3R-copper(I) aluminate, Sc incorporated on the Cu sublattice, 1/16 substitution | DFT (PBEsol) | ΔE_sub -0.89 eV
Pd3Ni3In14 (space group R3m), Pt substituting for Ni, 1 in 6 | r2SCAN+rVV10 | ΔE_sub -1.13 eV
In3 Ir1 (space group P4₂/mnm), Hg incorporated on the In sublattice (2-fold site), 1/24 substitution | r2SCAN+SOC (remark: doubtful: it includes the strain energy of another functional's geometry) | ΔE_sub -0.10 eV
Hf5 Se4 (space group I4/m), I incorporated on the Se sublattice, 1/12 substitution | r2SCAN+SOC (remark: doubtful: it includes the strain energy of another functional's geometry) | ΔE_sub 1.85 eV
Co2 Hf5 Pt1 (space group Fmmm), Ir incorporated on the Co sublattice, 1/8 substitution | SevenNet-0 (machine-learned potential) (remark: doubtful) | ΔE_sub -0.99 eV
Mg2 Pd3 Si1 (space group R3̄m), Al incorporated on the Si sublattice, 1/4 substitution | hybrid DFT (HSE06) | ΔE_sub 0.06 eV
Ba1 P1 Pd2 (space group I4₁/amd), Au incorporated on the Pd sublattice, 1/16 substitution | r2SCAN+SOC (remark: doubtful: it includes the strain energy of another functional's geometry) | ΔE_sub 0.04 eV
As1 Sb1 Te3 (space group Pnma), Bi incorporated on the Te sublattice (next to 1 As and 2 Sb), 1/24 substitution | r2SCAN+D4 (remark: doubtful: it includes the strain energy of another functional's geometry) | ΔE_sub 0.72 eV
monoclinic distrontium silicate, Ag incorporated on the Si sublattice, 1/4 substitution | DFT (PBEsol) | ΔE_sub 12.23 eV
chalcopyrite silver indium disulfide, Sc incorporated on the Ag sublattice, 1/8 substitution | DFT (r2SCAN) | ΔE_sub -1.42 eV
Al2 As2 In3 Sb3 (space group Cm), Hg incorporated on the Al sublattice (site 2 of 2), 1/6 substitution | TPSS (remark: doubtful: it includes the strain energy of another functional's geometry) | ΔE_sub 0.67 eV
As1 Ge3 La1 Rh6 (space group P6̄m2), Pb incorporated on the Ge sublattice, 1/9 substitution | r2SCAN+SOC (remark: doubtful: it includes the strain energy of another functional's geometry) | ΔE_sub 1.75 eV
gallium monosulfide (GaS) (space group R3̄m), Ir incorporated on the S sublattice, 1/14 substitution | hybrid DFT (HSE06) (remark: doubtful: it includes the strain energy of another functional's geometry) | ΔE_sub 4.30 eV
Ca4MgAg5 (space group P4/mmm), Sc substituting for Ca (8-fold site), 1 in 16 | DFT (r2SCAN) | ΔE_sub 0.12 eV
Co1 Fe2 Ge1 (space group F4̄3m), Al incorporated on the Ge sublattice, 1/8 substitution | MACE-MPA-0 (machine-learned potential) | ΔE_sub -0.70 eV
Br2 Cl4 K2 Mn1 (space group I4/mmm), Re incorporated on the Mn sublattice, 1/4 substitution | hybrid DFT (HSE06) (remark: doubtful: it includes the strain energy of another functional's geometry) | ΔE_sub 0.51 eV